Simulation summary

## indium zinc oxide (amorphous, 1 In per 1 Zn), O atom (bonded to 3 In and 1 Zn; 3.60 Å from the defect) at an O vacancy (charge +2; the missing O was bonded to 4 In; nearest metals In at 2.2 Å, In at 2.3 Å, In at 2.4 Å, In at 2.8 Å and Zn at 3.2 Å)
r²SCAN results
remark: such values missed their lab check; a learned potential made the glass
¹⁷O QCC (C_Q): 2.41 MHz
quadrupolar asymmetry parameter η<sub>Q</sub>: 0.27

## the reaction cyclo[CHCHCHCHCHCHCHCH]* → cyclo[CCHCHCHCHCHCHCH]* + H* on Al/Cu-terminated η2-CuAl(001) (axes b < c < a)
r2SCAN+rVV10//rev-vdW-DF2 results
remark: the same calculation in rev-vdW-DF2 missed its lab check; a much lower path may exist
forward activation barrier from the adsorbed reactant: 2.02 eV
transition-state level on the energy profile, with the gas-phase reactant as zero: -0.70 eV

## ZrO<sub>2</sub>:In (Pca2₁, 6.25% cation-site substitution, 1.56% of O sites vacant for charge balance), -2% biaxial strain relative to the polar phase's (111) plane, lowest-energy orientation for this phase, one Zr<sub>30</sub>In<sub>2</sub>O<sub>63</sub> SQS cell
HSE06 on r2SCAN+rVV10 geometries results
remark: not checked against measurements
calculated band gap (counting any defect levels): 4.96 eV

## cyclo-CCHCHCHCH adsorbed on Ir(100)
r2SCAN+rVV10//rev-vdW-DF2 results
remark: the same calculation in rev-vdW-DF2 missed its lab check
energy of formation from CH<sub>4</sub>(g) and H<sub>2</sub>(g): 4.56 eV

## regular Si-N bond near the interface of nitrided SiO<sub>2</sub> on the polar faces of 4H-SiC, 1.2 Å into the 4H-SiC from interface 2, the C face, (000-1), of 4H-SiC against nitrided SiO2, total charge 0, reaction: Si-N + H2 → Si-H + H-N
r²SCAN results
remark: one path at one site in one model; not checked against measurements
E<sub>TS</sub> − E<sub>IS</sub>: 1.80 eV
reverse barrier: 0.69 eV
reaction energy (negative = exothermic): 1.11 eV

## initially clean anatase TiO<sub>2</sub>(001) after substitution of 7.0 O atoms per nm², each by 2 F, cell area 1.28 nm²
r2SCAN+rVV10 results
remark: the starting surface has a lower form
E<sub>v</sub> of the slab's upper half relative to E<sub>vac</sub>: -9.41 eV
LUMO energy of the top half of the slab with respect to the vacuum level: -6.61 eV

## indium zinc oxide (amorphous, 1 In per 5 Zn), 12 In atoms, quenched sample no. 6, free of defects
LAK on r2SCAN geometries results
remark: such values missed their lab check, which had only other elements; a learned potential made the glass
all-site mean magnitude of C_Q (e²qQ/h) for ¹¹⁵In: 193 MHz
mean absolute ¹¹⁵In quadrupolar coupling constant C_Q over the 5 sites coordinated by 5 O atoms: 184 MHz
mean absolute ¹¹⁵In quadrupolar coupling constant C_Q over the 6 sites coordinated by 6 O atoms: 192 MHz

## pristine AlN(10-10), Cl atom (bonded to Cl, and to Al of the surface) of intact adsorbed Cl2, θ = 1.08 nm⁻²
r2SCAN ΔSCF on r2SCAN+rVV10 geometries results
remark: not checked against measurements; at best metastable, as a reacted form is lower; less sure, as electrons probably drifted into a level that the hole pulls down
chemical shift ΔE<sub>b</sub> of the chlorine 2p3/2 binding energy relative to chlorine bonded to chlorine in Cl<sub>2</sub> vapour: -3.00 eV
core-hole relaxation part of ΔE<sub>B</sub>(Cl 2p3/2) w.r.t. Cl bound to a neighbouring Cl in gas-phase Cl<sub>2</sub>: -2.74 eV

## 4H-SiC (P63mc), Al on Si's site next to a vacancy of C, on the hexagonal site of C and the quasi-cubic site of Si, net spin 0 μB at charge +1 and 1 μB at charge 0, in a metastable form at charge +1
r2SCAN + one-dimensional multiphonon theory with HSE06 coupling results
remark: from an extrapolated curve; other routes probably dominate; such values missed their lab check badly, and real capture can be far faster
direct multiphonon electron capture cross-section at 300 K, charge state +1: 7.9e-16 cm²

## clean Ta(110), reaction AlMe3 → AlMe2* + Me* (dissociative adsorption), surface supercell of 1.23 nm²
transition-state theory on RPBE//r2SCAN+rVV10 results
remark: r2SCAN+rVV10 missed its lab check on barriers; a barrierless path may exist; a lower path may exist
log10[k(100 °C)/s⁻¹], starting from the adsorbed state: 9.3
log10[k(200 °C)/s⁻¹], starting from the adsorbed state: 10.0
log10[k(300 °C)/s⁻¹], starting from the adsorbed state: 10.5
log10[k(400 °C)/s⁻¹], starting from the adsorbed state: 10.9

## Sn at the Σ5 (210)[001] symmetric tilt grain boundary in bcc W, one solute atom per 0.90 nm²
r²SCAN results
remark: not checked against measurements
surface segregation energy from a substitutional site in bulk W, solute left at its as-cleaved site (negative if bound): -3.02 eV

## Bi diffusion along the Cu(111)/N-terminated TiN(111) coincidence interface, periodic interface cell with 4:3 surface cells, 30° between the lattices, TiN strain -2.4% × -2.4%
GGA-PBEsol results
remark: the same calculation in r2SCAN missed its lab check; an idealized interface
migration barrier of the Bi_Cu–V_Cu complex in the [-101] direction: 1.25 eV
migration barrier of the Bi_Cu–V_Cu complex in the [1-21] direction: 1.25 eV

## free-standing (100) slab of antipolar orthorhombic (Pbca) ZrO<sub>2</sub> with 6 cation layers, indexed using lattice constants 10.1 × 5.3 × 5.1 Å, double-sided O adsorption as peroxo species, +2 O per face per lateral cell of 27 Å²
PBEsol on r2SCAN+rVV10 geometries results
remark: not checked against measurements; the bare film is only metastable
oxygen adsorption energy E<sub>ads</sub> per adatom in the peroxo configuration, with respect to the clean film and O<sub>2</sub> (exothermic if negative): 0.048 eV

## single V atom on freestanding 1H-phase WSe<sub>2</sub> monolayer with both Se atoms removed from each of two neighbouring columns, at the saddle point for penetration through the sheet
r2SCAN+rVV10 results
out-of-plane distance from the center plane of the sheet: 0.80 Å
Q<sub>B</sub>(V): 0.67 e
Hirshfeld-partitioned spin magnetization on V: 0.41 Bohr magnetons
M<sub>tot</sub>: 1 Bohr magnetons
nearest-neighbour V–W distance: 2.29 Å
nearest-neighbour V–Se distance: 2.63 Å

## wurtzite ZnO (P6<sub>3</sub>mc, No. 186), copper-silicon pair (Cu<sub>Zn</sub>–Si<sub>Zn</sub>), charge state +2, C1 symmetry
HSE06 at r2SCAN's lattice results
⟨d(Si–O)⟩ over 4 O neighbors of the defect Si: 1.657 Å

## amorphous Al<sub>2</sub>O<sub>3</sub> with 7.2 F/nm², ligand transfer F* + NbCl5 → Cl* + NbFCl4, which hands Cl to a top Al atom (originally bonded to 2 O and 2 F), cell area 1.11 nm²
r2SCAN+rVV10 results
remark: one patch of a glass that a learned potential made; the surface is metastable, as it has a lower form
zero-point vibrational energy correction to the barrier from the adsorbed state: -0.01 eV
zero-point vibrational energy correction to the TS energy, with separated reactants as the zero of energy: 0.02 eV
zero-point energy contribution to the adsorption energy prior to reaction: 0.03 eV
zero-point energy correction to the reaction energy, from separated reactants to separated products: -0.01 eV

## amorphous Ga-Zn oxide (Ga:Zn = 5:1), O atom (bonded to 3 Ga; 2.50 Å from the defect) (the lower in coupling of 2 such) at an O vacancy holding two H (charge +2; as one H on metal and a hydroxyl; the missing O was bonded to 3 Ga; nearest metals Ga at 1.8 Å, Ga at 2.0 Å, Ga at 2.2 Å, Ga at 3.1 Å and Zn at 3.6 Å)
HSE06 on r2SCAN geometries results
remark: such values missed their lab check; a learned potential made the glass
¹⁷O QCC (C_Q): 2.23 MHz

## bare β-Si<sub>3</sub>N<sub>4</sub> (0001) surface, surface Si atom (bonded to 3 N, and to C of the adsorbate; 0.2 Å below the adsorbate-free surface's top heavy atom) beside intact adsorbed C2H4, θ = 0.67 nm⁻²
r2SCAN ΔSCF on r2SCAN+rVV10 geometries results
remark: its lab check passed, but had no case like this; the surface is metastable, as it has a lower form
Si 2p3/2 core-level binding energy (CLBE, from the surface's pre-adsorption vacuum level, aligned to one measured peak): 105.98 eV
Si 2p3/2 CLS relative to the substrate component: -0.83 eV
initial-state term of ΔE<sub>B</sub>(Si 2p3/2) relative to the substrate line: -0.86 eV
relaxation contribution to the Si 2p3/2 chemical shift with respect to the substrate peak: 0.03 eV

## an intermediate of the gas-phase ligand exchange CoCl2 + Al(C2H5)3 → Co(C2H5)Cl + Al(C2H5)2Cl, quartet, with both the old and the new bonds
ωB97X-D3(BJ) results
entropy relative to the separated reactants at 298 K and 1 bar: -163.5 J/(mol K)
Co–Al distance for the extra bond between the two reactants: 2.40 Å
bond order (Mayer) of the additional Co···Al bonding interaction between the reactants: 0.22
Co–C distance for the extra bond between the two reactants: 2.28 Å
bond order (Mayer) of the additional Co···C bonding interaction between the reactants: 0.40
Hirshfeld partial charge summed over the first reactant's atoms: -0.14 e

## pristine Cu<sub>2</sub>O(111), Cl atom (in CH3AlCl; bonded to Al, and to Cu of the surface) of reacted AlMe2Cl (split into CH3AlCl (on Cu and O) and CH3O (with O from the slab, with no bond to the surface)), θ = 0.81 nm⁻²
HSE06 ΔSCF on r2SCAN+rVV10 geometries results
remark: not checked against measurements; another termination may be more stable; the surface is metastable, as it has a lower form; other products may be lower
Cl 2p3/2 CLS relative to Cl bonded to Al in gas-phase dimethylaluminium chloride: -0.41 eV

## bare, unpassivated amorphous InGaZnO<sub>4</sub>, F atom (in a molecule with no bond to the surface; bonded to C; one of 8 alike) of intact adsorbed octafluorocyclobutane, θ = 0.86 nm⁻²
HSE06 ΔSCF on r2SCAN+rVV10 geometries results
remark: its lab check passed, but had no case like this; one small patch, and a learned potential made the glass
F 1s core-level binding energy (CLBE, from the surface's pre-adsorption vacuum level, aligned to one measured peak): 694.04 eV

## gas-phase reaction between NbF<sub>5</sub> and GeH<sub>2</sub> yielding the insertion product Nb(GeH<sub>2</sub>F)F<sub>4</sub>
r2SCAN-D4//ωB97X-D3(BJ) results
remark: the same calculation in ωB97M-V missed its lab check on transition metals' reaction enthalpies; the bond is only partly broken in the product
molar reaction enthalpy Δ<sub>r</sub>H at T = 298 K: -98.9 kJ mol⁻¹

## (100)-oriented Si<sub>0.5</sub>Ge<sub>0.5</sub> with a 2×1 surface whose dimer atoms each carry one Cl, etch step (*Si)GeCl3 + *Si-Cl → *Si-*Si + GeCl4(g), where the two that stay were already bonded before the step (GeCl4 leaving, with a neighbour's Cl; once the site has reacted with 2 HCl), Ge site, reactant r(Ge-Cl) = 2.15, 2.16, 2.16 Å and r(Ge-Si) = 2.45 Å, rupture of the 2.45 Å bond, A<sub>cell</sub> = 1.22 nm²
r2SCAN+rVV10 results
remark: this method missed its lab check on desorption; includes the strain of a crowded layer; may include the relief of strain in an etched pit; one random arrangement of the alloy
reaction energy ΔE with the products at infinite separation: 1.69 eV
desorption energy of the gas-phase product: 0.34 eV

## VN/Al<sub>0.86</sub>Sc<sub>0.14</sub>N/VN stack in short circuit ((0001)-oriented wurtzite film, V-terminated (111) electrodes), t<sub>FE</sub> = 8 cation layers, ordered alloy (minority-cation zigzag chains), B1-VN strained to match the FE, single domain, abrupt electrode/FE interfaces
r2SCAN+rVV10 results
remark: not checked against measurements
mid-film out-of-plane polarization as a fraction of the bulk value: 103 %

## aqueous conversion of [Sn(C6H4O2)(OH)]⁻ (distorted trigonal pyramidal, singlet, ligand bound by 2 phenolic O) to [Sn(C6H5O2)(OH)2]⁻ (trigonal pyramidal, singlet, ligand bound by 1 phenolic O, protonated at phenolic O), balanced by liquid water; ligand, in any protonation state: catecholate
r2SCAN-D4/SMD//B3LYP-D4 with no outer waters results
remark: not checked against measurements
standard ΔG at 25 °C: 27.8 kJ mol⁻¹

## the reaction ScCp2Cl(g) + 5/2 SiH3N(CH3)2(g) → ScSi(s) + 25/4 C2H4(g) + SiH3Cl(g) + 5/2 HCN(g) + 1/2 SiH4(g)
CCSD(T) with measured sublimation enthalpies and rev-vdW-DF2's formation energy of the solid results
ΔH<sub>rxn</sub>(298 K): 7.17 eV

## Hf<sub>0.25</sub>Zr<sub>0.75</sub>O<sub>2</sub>:Ca (Pca2₁, 3.12% cation-site substitution, 1.56% of O sites vacant for charge balance), unstressed, one Zr<sub>24</sub>Hf<sub>7</sub>CaO<sub>63</sub> SQS, uniform polarization inversion, polar → tetragonal → reversed polar
r2SCAN+rVV10 results
remark: this method missed its lab check; real films switch at far lower fields
homogeneous-switching coercive field from the path's steepest slope, forward: 9.4 MV/cm
E<sub>c</sub> (intrinsic, max. path slope, backward): 7.0 MV/cm

## Si–H bond cleavage in Si(OH)<sub>3</sub>-H by NH<sub>2</sub>O⁻ in aqueous solution, 3 additional explicit water molecules, 1 M etchant, associative mechanism
ωB97M-V/SMD//B3LYP-D4 results
remark: this method missed its lab check; the change with temperature is unreliable
effective activation Gibbs energy at 80 °C (maximum rise above the lowest preceding minimum, reactants included): 65.0 kJ mol⁻¹
log10 of the Eyring rate constant per bond (s⁻¹) at 80 °C and 1 M etchant: 3.3

## monoclinic Ga<sub>2</sub>O<sub>3</sub>, carbon-hydrogen pair (C<sub>O</sub>–H<sub>i</sub>), O site, CN = 3 (Ga), d<sub>avg</sub> = 1.91 Å, M = 0 μB (q = +1), 1 μB (q = 0), metastable at q = +1
r²SCAN results
remark: a lower electronic state was found; one charge is never the lowest (negative U); one vibration describes it poorly; such values missed their lab check
S<sub>HR</sub> in charge state +1, from the geometry of charge state 0: 25
energy of the effective phonon mode at charge +1, 1D configuration coordinate for the +1/0 transition: 77 meV
energy of the effective phonon mode at charge 0, 1D configuration coordinate for the +1/0 transition: 61 meV

## ordered Hf<sub>0.5</sub>Zr<sub>0.5</sub>O<sub>2</sub> (Pc, No. 7), aluminum-nitrogen pair (Al<sub>Hf</sub>–N<sub>O</sub>), polar orthorhombic phase, Hf and Zr in alternate (001) planes, charge +1, spin 1/2, on the O site with 2 Hf and 1 Zr at a mean 2.11 Å, about C1 symmetry, nucleus: N with 1 O at 1.40 Å, 1 Al at 1.93 Å and 1 Zr at 2.36 Å, part of the defect and with the most spin
r2SCAN on HSE06 geometries results
remark: in a test radical the isotropic part was over 25% off the all-electron value
¹⁴N isotropic hyperfine coupling constant: 58.9 MHz
dipolar hyperfine coupling T of ¹⁴N (A∥ = A<sub>iso</sub> + 2T): 42.4 MHz

## In<sub>2</sub>O<sub>3</sub> in the amorphous phase, O atom (bonded to 4 In; 2.77 Å from the defect) at an O vacancy holding two H (charge +2; as one H on metal and a hydroxyl; the missing O was bonded to 3 In; nearest metals In at 2.2 Å, In at 2.3 Å, In at 2.4 Å, In at 3.2 Å and In at 3.2 Å)
r²SCAN results
remark: such values missed their lab check; a learned potential made the glass
¹⁷O QCC (C_Q): 1.96 MHz
quadrupolar asymmetry parameter η<sub>Q</sub>: 0.49

## elementary step NH<sub>3</sub>* → NH<sub>2</sub>* + H* on D0₂₃-type ZrAl<sub>3</sub>(110) with Al termination
optB88-vdW//rev-vdW-DF2 results
remark: the same calculation in rev-vdW-DF2 missed its lab check
forward activation barrier from the adsorbed reactant: 1.00 eV
transition-state level on the energy profile, with the gas-phase reactant as zero: 0.08 eV